Simulation summary

- Er4Te4O26S4 (P-1): r2SCAN shifted to the HSE06 gap (remark: 4f levels left out) lowest photon energy with direct absorption coefficient α_dir ≥ 1 μm⁻¹ 5.28 eV, computed onset energy in excess of the band gap E_g 0.11 eV, lowest photon energy with direct absorption coefficient α_dir ≥ 10 μm⁻¹ 5.43 eV, direct absorption coefficient at 589 nm 0.00 per μm, ideal solar cell efficiency for a 0.5 μm thick absorber with direct absorption only 0.0 %